DFT results

With HSE06 on r2SCAN geometries, we obtain for an O atom (bonded to 2 Ga and 1 Zn; 1.69 Å from the defect) at interstitial H (charge -1; as a hydroxyl; nearest metals Zn at 2.4 Å, Zn at 2.4 Å, Zn at 2.5 Å, In at 2.7 Å and Ga at 2.8 Å) in glassy InGaZnO4 (remark: such values missed their lab check; a learned potential made the glass; metals trap two of the electrons, and in HSE06 such forms are almost never as stable as charge +1; includes a lasting rearrangement of the glass; the sign means little, as η is near 1) a nuclear quadrupole coupling constant C_Q of ¹⁷O of -3.81 MHz.